DFT results

We ran PET-OMAD-S (machine-learned potential) on GaCu4Sc (F-43m) and found that its lowest zone-center optical phonon frequency (negative if imaginary) is 70.86 1/cm.
When SnInPdMg (P3m1) is calculated with HSE06 hybrid DFT, the lowest zone-center optical phonon frequency (negative if imaginary) is 76.83 1/cm.